Na2Pt3In in R-3m, neutral Pt vacancy, Pt-rich limit by r2SCAN meta-GGA → formation energy 1.57 eV
Sm2Mo2C3 in C2/m, neutral C vacancy, C-rich limit by r2SCAN meta-GGA → formation energy 1.61 eV
Pb2Ti3O8 in C2/m, neutral Ti vacancy, Ti-rich by r2SCAN+rVV10 → formation energy 11.61 eV
TmRu2Ge2 in I4/mmm, neutral Ru vacancy, Ru-rich by r2SCAN meta-GGA → formation energy 1.42 eV
Li2Sn2S3 in C2/m, neutral Sn vacancy, Sn-rich by r2SCAN+rVV10 → formation energy 0.64 eV
Hf5TaN3 in C2/m, neutral N vacancy, N-rich limit by r2SCAN meta-GGA → formation energy 3.52 eV
PbBiO(AsO4) in C2/m, neutral O vacancy, O-rich limit by r2SCAN meta-GGA → formation energy 2.20 eV
Sr2ZnS3 in Pnma, neutral S vacancy, S-rich by r2SCAN meta-GGA → formation energy 3.68 eV
CaCu3Se3 in R-3, neutral Cu vacancy, Cu-rich limit by r2SCAN meta-GGA → formation energy 0.71 eV
YAlC in Cmcm, neutral Al vacancy, Al-rich by r2SCAN meta-GGA → formation energy 1.85 eV
Ba3Pt8Tl in R3m, neutral Ba vacancy, Ba-rich by DFT (PBEsol) → formation energy 2.61 eV
Ca3AuSn3 in C2/m, neutral Sn vacancy, Sn-rich limit by r2SCAN meta-GGA → formation energy 1.54 eV